Computed values

Crystal & Space group & Method & Result \\
\hline
GaVO4(100) & I-4, no. 82 & r2SCAN meta-GGA & ionization potential 8.60 eV \\
Li2NiO3 & C2/m, no. 12 & TASK & calculated Eg,dir^TASK − Eg,fund^TASK 0.14 eV \\
YSc2O4 & Cmcm, no. 63 & r2SCAN meta-GGA & r2SCAN plasma frequency 2.85 eV; r2SCAN resistivity of a square wire of width 8 nm at 300 K 36.1 μΩ·cm; phonon-limited electrical resistivity at 77 K from the Ziman formula 4.41 μΩ·cm; Drude momentum relaxation time at T = 300 K calculated with r²SCAN 10.6 fs; r2SCAN phonon-limited TCR at 300 K 0.440 % per K; ρ_max/ρ_min over crystal directions in r2SCAN 7.23 \\
K3GaF6 & Fm-3m, no. 225 & r2SCAN+rVV10 & bulk modulus B 47 GPa \\
SmPdGe & Pnma & r2SCAN meta-GGA & V/N 20.3 Å3/atom \\
ScCrMn & Amm2, no. 38 & DFT (PBEsol) & heat of formation -0.01 eV atom⁻¹ \\
Ag2HgGeSe2S2 & Pmn21 & HSE06 hybrid DFT & heat of formation -0.30 eV atom⁻¹ \\
Co2Be3(041) & Cmcm, no. 63 & r2SCAN meta-GGA & E_vac − EF 4.51 eV \\